DFT results

Formula, Space group, Functional, Electronic band gap at the r2SCAN level without SOC [eV]
Y3AsO7, Cmcm, r²SCAN, 3.50
Mg(ClO4)2·2H2O, C2/m, r²SCAN, 6.52
Ba3Bi2P4O16, No. 15, r²SCAN, 4.54
InOBr, No. 59, r²SCAN, 2.73